alpha-sodium aluminate, biaxial ε∥ = -1.2%, (0001) plane
functional: PBE+D3
electron effective mass: 0.39 m₀

trigonal Al2NP (P3m1, no. 156), ε_biax = +2.4% in the (10-10) plane, all other strains zero
functional: PET-MAD-S 1.6 (machine-learned potential)
frequency of the lowest Γ-point optical mode (negative values denote imaginary frequencies): 171.8 cm^-1

rhombohedral MgHgSe2 (R3m, no. 160), biaxial ε∥ = +0.8%, (0001) plane
functional: MACE-MPA-0 (machine-learned potential)
frequency of the lowest Γ-point optical mode (negative values denote imaginary frequencies): 37.48 cm^-1

NbRu2Al (Fm-3m)
functional: PBE
νH: 0.281
longitudinal wave speed cL in a polycrystal: 6.552 km/s
shear sound speed (polycrystalline): 3.617 km/s
elastic-constant Debye temperature TD: 489.0 K